Calculated properties

Within r2SCAN+rVV10, aniline adsorbed on amorphous SiO2 with 2.1 OSiMe3 and 2.1 OH per nm² (molecularly adsorbed at 0.69 per nm²) (remark: not checked against measurements; distant slab atoms move, so it may depend on the cell's size; one small patch, and a learned potential made the glass; the surface is metastable, as it has a lower form) is found to have an Ead (negative values indicate attraction to the surface) of -0.82 eV.